DFT results

monoclinic hafnium dioxide [No. 14], point defect C_Hf, charge -4, C relaxed off the site, like an interstitial beside a vacancy, no free-carrier scattering, 1e20 defects/cm³; PBEsol (partly with r2SCAN force constants) + T-matrix and Boltzmann transport (remark: the same calculation in r2SCAN missed its lab check on dopants that give free carriers; the host's anharmonic force constants fit less well than usual); average defect scattering rate of 1.5 THz phonons from mass contrast alone 0.90 ns⁻¹; average defect scattering rate of 2 THz phonons from mass contrast alone 2.7 ns⁻¹; average defect scattering rate of 3 THz phonons from mass contrast alone 14 ns⁻¹; average defect scattering rate of 4 THz phonons from mass contrast alone 39 ns⁻¹; average defect scattering rate of 6 THz phonons from mass contrast alone 52 ns⁻¹; average defect scattering rate of 8 THz phonons from mass contrast alone 16 ns⁻¹
bare Si(100), with buckled dimers (p(2×2)), Al atom (bonded to 3 N, and to Si of the surface) of intact adsorbed Al(NMe2)3, coverage 0.85 per nm²; PBEsol ΔSCF on r2SCAN+rVV10 geometries (remark: its lab check passed, but had no case like this; its calibration, in a metal, may not carry over); Al 2p3/2 binding energy (referenced to the vacuum level of the adsorbate-free surface, calibrated to one measured line) 78.85 eV